DFT results

Task: estimate the DFT-PBE result for Ti2V2WMo (space group C2/m).
Answer: average nearest-neighbor distance at the 16-coordinate Ti site 3.047 Å

Q: What does DFT-PBEsol give for ordered Co2Ti0.5Zr0.5Si2 (space group No. 12)?
A: The average nearest-neighbor distance at the 16-coordinate Ti site is 2.919 Å.